HSE06 on r²SCAN geometries predicts that an In atom (neighbours O at 2.06, 2.15, 2.17, 2.18, 2.42 and 2.50 Å; nearest metal In at 3.11 Å; 3.95 Å from the defect) at an O vacancy (charge +1; the missing O was bonded to 2 In, 1 Ga and 1 Zn; nearest metals Ga at 1.5 Å, Zn at 2.0 Å, In at 2.1 Å, In at 2.6 Å and Zn at 3.3 Å) in amorphous InGaZnO4 (cooled at 3 K/ps) (remark: a learned potential made the glass; this form is never the stable one in HSE06) has a site-projected s spin magnetisation (PAW sphere) of 0.004 electrons, a p-electron spin moment of the atom within its PAW sphere of 0.002 electrons and a d contribution to the atomic spin moment inside the PAW sphere of 0.002 electrons.